Simulation summary

PbCo6F14 in R-3
functional: r2SCAN+U
magnetic moment per atom: 0.0 Bohr magnetons per atom

Ti₃C₂Bi₂ in R-3m, #166
functional: DFT (r2SCAN)
magnetic moment per atom: 0.0 Bohr magnetons per atom

NbCoGa5 in P4/mmm, interstitial H
functional: BEEF-vdW
interstitial hydrogen binding energy: -0.54 eV
volume change on inserting one H atom: 13.0 Å^3
M_tot(host cell + one H atom) − M_tot(host cell): 0.00 μB

TaW₂B₃ in Cmcm, #63, (010) slab
functional: DFT (r2SCAN)
vacuum work function: 4.6 eV